GGA-PBEsol gives Co_Mg (4-fold site) in AlMg2N2I [I-4m2] (on 1 of 10 sublattice sites) an energy of substitution of 3.11 eV.
SevenNet-l3i5 (machine-learned potential) predicts that Sb substituting for Si in pyrite-type SiP2 [Pa-3] (1 in 8) has an energy of substitution of 1.21 eV.
SevenNet-l3i5 (machine-learned potential) gives Nb_Ti (site 3 of 4) in TiSiC2 [P3m1] (on 1 of 12 sublattice sites) an energy of substitution of 0.63 eV.
GGA-PBE predicts that C_As in B3 aluminium arsenide (on 1 of 16 sublattice sites) has an energy of substitution of 2.05 eV.
SevenNet-l3i5 (machine-learned potential) predicts that Li_Mg (site 1 of 7) in GaMg14Ba [Amm2] (on 1 of 28 sublattice sites) has an energy of substitution of -0.09 eV.
PET-MAD-S 1.6 (machine-learned potential) gives Sn_Bi in a sheet of BiLaO2I2 (on 1 of 4 sublattice sites) an energy of substitution of 0.39 eV.
GGA-PBEsol gives F_O in CoPdOS [R3m] (on 1 of 7 sublattice sites) an energy of substitution of -0.66 eV.
GGA-PBE gives As substituting for Si (next to 4 Co) in Co3NiSi8 [Pmmm] (1 in 16) an energy of substitution of 0.89 eV.
r2SCAN+D3(BJ) predicts that O substituting for N in Li4NH [C2/c] (1 in 4) (remark: doubtful: it includes the strain energy of another functional's geometry) has an energy of substitution of -2.31 eV.
GGA-PBEsol predicts that Ga_Cd in Zn3CdMg2O6 [P3m1] (on 1 of 4 sublattice sites) (remark: doubtful: it includes the strain energy of another functional's geometry) has an energy of substitution of 0.02 eV.
PET-OMat-S+D3(BJ) (machine-learned potential) gives K substituting for Sr in SrBe3O4 [P-62c] (1 in 6) an energy of substitution of 3.45 eV.
PBE+D3(BJ) predicts that Bi_Mo in MoWSe4 [C2/m] (on 1 of 4 sublattice sites) has an energy of substitution of 5.25 eV.
DFT-LDA predicts that Al_Si (site 2 of 2) in elemental silicon-XII (on 1 of 32 sublattice sites) (remark: doubtful: it includes the strain energy of another functional's geometry) has an energy of substitution of 0.60 eV.
r²SCAN gives Cr_Mn in L12 Pt3Mn (on 1 of 8 sublattice sites) (remark: doubtful: it includes the strain energy of another functional's geometry) an energy of substitution of 0.78 eV.
PBE+D3(BJ) gives I_Te (site 1 of 2) in Pt3Se4Te2 [P3m1] (on 1 of 8 sublattice sites) an energy of substitution of 0.55 eV.
MACE-MPA-0+D3(BJ) (machine-learned potential) predicts that Sb_P in Pd3P2S8 (palladium thiophosphate) [P-3m1] (on 1 of 4 sublattice sites) has an energy of substitution of 1.14 eV.
LAK predicts that Sb substituting for Ge in SnGe [P63mc] (1 in 18) (remark: doubtful: it includes the strain energy of another functional's geometry) has an energy of substitution of 0.43 eV.
GGA-PBEsol predicts that Pb substituting for In (site 1 of 2) in InGaP2 [P3m1] (1 in 8) (remark: doubtful) has an energy of substitution of 1.44 eV.
r²SCAN gives Sc substituting for Hf in C14 HfAl2 [P63/mmc] (1 in 12) an energy of substitution of 0.06 eV.
PET-MAD-S 1.6 (machine-learned potential) gives Si_P in cubic gallium monophosphide (on 1 of 16 sublattice sites) an energy of substitution of 1.64 eV.
GGA-PBE predicts that Sn_Ga (4-fold site) in inverse spinel magnesium gallium oxide [Imma] (on 1 of 16 sublattice sites) has an energy of substitution of 2.17 eV.
GGA-PBE predicts that Li_Mg (site 1 of 2) in TiMg2GeO6 [R3] (on 1 of 8 sublattice sites) has an energy of substitution of 3.55 eV.
rSCAN predicts that Cd substituting for Zn (site 6 of 6) in Zn3S2Se [P3m1] (1 in 18) (remark: doubtful: it includes the strain energy of another functional's geometry) has an energy of substitution of 0.57 eV.
GGA-PBE predicts that Sb_Ge in GeCSi6 [R3] (on 1 of 4 sublattice sites) has an energy of substitution of 1.18 eV.
GGA-PBE gives Mn substituting for Zn in CdHgZnS3 [P3m1] (under +2% of biaxial strain in the (0001) plane (on the ordered crystal's own axes), 1 in 4) (remark: doubtful) an energy of substitution of 0.26 eV.
GGA-PBEsol gives Yb substituting for Ti in TiO2 [P6222] (1 in 9) an energy of substitution of 3.65 eV.
PET-OMat-S (machine-learned potential) gives Ti substituting for Cr (7-fold site) in Cr5Te8 [C2/m] (1 in 10) an energy of substitution of -1.31 eV.
PET-OMat-S (machine-learned potential) predicts that Au_Ni (16-fold site) in AuBe5-type Ni5Hf (on 1 of 20 sublattice sites) has an energy of substitution of -0.53 eV.
PET-MAD-S 1.6 (machine-learned potential) gives In_Si in Mo3Si (trimolybdenum silicide) [Fm-3m] (on 1 of 8 sublattice sites) an energy of substitution of 1.72 eV.
DFT-LDA gives P substituting for O (1-fold site) in CSiO4 [I41md] (1 in 16) (remark: doubtful: it includes the strain energy of another functional's geometry) an energy of substitution of 6.74 eV.
PBE+D3(BJ) predicts that Ga_Zn in ZnSiN2 (zinc silicon nitride) [R3m] (on 1 of 7 sublattice sites) has an energy of substitution of 0.13 eV.
MACE-MPA-0 (machine-learned potential) predicts that C_N (next to 3 Hf and 3 Zr) in TiZrHfN3 [P3m1] (on 1 of 12 sublattice sites) has an energy of substitution of 1.32 eV.